Computed values

When Si(V) in lanthanum vanadate (LaVO₄) (space group P2₁/c) (in the growth regime where the defect forms most readily) is calculated with r2SCAN with HSE06 band edges (remark: further charges may be stable), the energy of formation for net charge 0 with the electron chemical potential at the VBM is 1.49 eV and the energy of formation for net charge -1 with the electron chemical potential at the VBM is 2.96 eV.
When Gd(Ca) in calcium thiogallate (CaGa₂S₄) (space group Fddd) (Wyckoff position 8a at (0.12, 0.12, 0.12), chemical potentials most favourable to the defect) is calculated with r2SCAN with HSE06 band edges, the energy of formation for net charge +1 with the electron chemical potential at the VBM is -1.82 eV, the energy of formation for net charge 0 with the electron chemical potential at the VBM is 1.37 eV, the energy of formation for net charge -1 with the electron chemical potential at the VBM is 4.97 eV and the energy of formation for net charge -3 with the electron chemical potential at the VBM is 12.60 eV.
We ran r²SCAN on CuLa₃O (space group Cmcm) and found that its Drude plasma frequency is 1.97 eV, its root-mean-square Fermi velocity is 2.42 ×10⁵ m/s, its ρλ is 33.7 ×10⁻¹⁶ Ω m², its lowest free-carrier plasma energy is 1.62 eV, its plasma frequency along the direction where it is highest is 2.32 eV and its best-axis ρλ is 24.4 ×10⁻¹⁶ Ω m².
We ran r²SCAN on Au₂Y₄O (space group P2₁/m) and found that its spin polarization of the current is 8 %.
We ran r2SCAN with HSE06 band edges on Ta(Hf) in HfRbF₅ (space group Cmce) (in the growth regime where the defect forms most readily) and found that its formation energy with the Fermi level at midgap is -0.90 eV.
We ran HSE on non-crystalline SbSe (atomic ratio Sb:Se = 20:80) (remark: a learned potential made the glass; the network and its density may be an artifact of the potential) and found that its computed Eg (without band tails) is 2.039 eV.
We ran r2SCAN+SOC on Co₃Fe (space group P1̄) and found that its magnetic anisotropy energy (MAE) is 0.014 meV per magnetic atom.
We ran r2SCAN+rVV10 on Y6AuTe2 (space group Pnma) and found that its electric field gradient Vzz at Au is 23.2 ×10²¹ V/m², its EFG asymmetry (Au) is 0.29, its magnitude of CQ(Au) is 307 MHz and its highest NQR transition frequency for Au is 156 MHz.
We ran r2SCAN with HSE06 band edges on interstitial Cu in moganite (SiO2) (space group C2/c) and found that its (-1/+1) defect level below the bottom of the conduction band is 1.80 eV.
When Nb(Ti) in rhombohedral barium titanate (in the growth regime where the defect forms most readily) is calculated with r2SCAN with HSE06 band edges (remark: further charges may be stable), the energy of formation for net charge +1 with the electron chemical potential at the VBM is -3.25 eV.
When the 197Au Mössbauer spectrum of Ga₄AuLa (space group P2₁/m) is calculated with r²SCAN, the ΔEQ(Au) is -0.12 mm/s.
We ran r²SCAN on the 193Ir Mössbauer spectrum of Cs2Cu3IrF12 (space group R-3m) and found that its ΔEQ(Ir) is -7.09 mm/s, its electric field gradient Vzz at Ir is -45.9 ×10²¹ V/m² and its EFG asymmetry (Ir) is 0.05.
We ran HSE on Fe on Hf's site in Cu2HfTe2Se (space group C2/m) (remark: further charges may be stable) and found that its (-2/-1) defect level above the top of the valence band is 0.28 eV and its (-2/-1) defect level below the bottom of the conduction band is 0.61 eV.
When CdCe₂O₂Se₂ (space group P4₂/nmc) is calculated with r²SCAN, the energy of the other spin channel's band edge above the conduction band minimum is 0.21 eV.
We ran r²SCAN on the 197Au Mössbauer spectrum of Y4MgAu (space group F-43m) and found that its ΔEQ(Au) is 5.01 mm/s, its electric field gradient Vzz at Au is 47.2 ×10²¹ V/m² and its EFG asymmetry (Au) is 0.00.
We ran r²SCAN on Ga₅IrU (space group P4/mmm) and found that its electric field gradient Vzz at Ir is -4.54 ×10²¹ V/m², its EFG asymmetry (Ir) is 0.00, its magnitude of CQ(Ir) is 89.6 MHz and its highest NQR transition frequency for Ir is 44.8 MHz.